Simulation summary

## C_O near the a-HfO₂/a-In₂O₃ interface, 6.4 Å into the amorphous In2O3 from interface 1
hybrid DFT (HSE06) results
remark: one site in one model; a metastable level; the glass itself may hold the carrier; includes a wider rearrangement of the stack; an unsure charge correction; this method missed its lab check
transition level above valence band of amorphous In2O3 (+5/+4): 1.26 eV